Computed values

Calculations on the (110) surface plane of xenotime-type LuPO$_{4}$ (7.2 Å film) with r2SCAN yield a surface energy γ of 1.14 J m-2.

Calculations on VGe2 (P6222) with PBEsol yield a unit-cell parameter a of 4.758 Å, a lattice constant c of 6.557 Å, a mass density of 7.602 g cm⁻³, a mean nearest-neighbour distance of 2.581 Å and a smallest interatomic separation of 2.580 Å. Measurements on it find a = 4.806, c = 6.634 Å (C40 (CrSi2 type), metastable, synthesized at high pressure, X-ray powder diffraction).

With PET-OMat-S (machine-learned potential), we obtain for Ba substituting for Rb (Ba_{Rb}) in hexagonal RbMo₃Te₃ (P6₃/m) (1 in 4) a substitutional energy of -0.88 eV.

With RPBE, we obtain for neutral W on the vanadium site in VW$_{2}$N$_{3}$ (R32, No. 155) (24-atom cell) a N(E) within ~0.4 eV of E$_{F}$ of 0.500 states/eV per atom.

Calculations on the (11-20) surface of w-BN (P63mc) (6.4 Å film) with r2SCAN yield an ionization energy of 6.73 eV.

Calculations on a neutral Al-site vacancy (site 3 of 3) in GaAl$_{3}$O$_{6}$ (Cm, No. 8) (30-atom cell) with PBEsol+D3 yield a total magnetization of the cell of 3 μB and a largest atomic spin magnetic moment of 0.590 μB.

With vdW-DF-C09, we obtain for the (100) surface plane of NiAl (C2/m, No. 12) (10.7 Å film) (remark: doubtful: it includes the strain energy of another functional's geometry) a surface energy γ of 2.44 J m-2.

With rev-vdW-DF2, we obtain for the neutral Ar interstitial (Arᵢ) in hexagonal WTiMo₂S₈ (P6̄m2) (36-atom cell, from the pure elements) a formation enthalpy of 1.79 eV.

Calculations on the (001) surface of NiCu (P4/nmm) (14.1 Å film) with WC yield a WF of 4.59 eV.

Calculations on the (110) surface plane of CsK$_{3}$ (P4/mmm, No. 123) (15.1 Å film) with PBEsol yield a WF of 2.29 eV.

Calculations on InAlS$_{3}$ (R3c, No. 161) with PBEsol yield a bulk elastic modulus of 88 GPa.

Calculations on IrCoAl$_{2}$ (P4/mmm, No. 123) with PBEsol yield a unit-cell parameter a of 2.921 Å and a lattice constant c of 5.796 Å.

Calculations on Al$_{3}$InN$_{4}$ (P3m1, No. 156) with mBJ yield a calculated band gap of 2.17 eV.

Calculations on the (110) surface plane of Heusler LiPd$_{2}$Ga (10.5 Å film) with PW91 yield a N(E) within ~0.2 eV of E$_{F}$ of 0.349 states/eV per atom.

With MEAM (force field), we obtain for PdNi4 (R-3m) a volume of 11.9 Å³/atom.

Calculations on In incorporated on the Pt sublattice (6-fold site) in ZrPt$_{2}$Se$_{3}$Te$_{3}$ (Cm, No. 8) (16.7% In) with rev-vdW-DF2 yield a N(E) within ~0.4 eV of E$_{F}$ of 0.321 states/eV per atom.